| crystal | space group | method | density of states within about 0.4 eV of the Fermi level [states/eV per atom] | spin polarisation near the Fermi level [%] | largest spin moment on one atom [μB] |
|---|---|---|---|---|---|
| PuSi | Pnma, orthorhombic | GGA-PBEsol | 2.723 | 81.81 | 4.932 |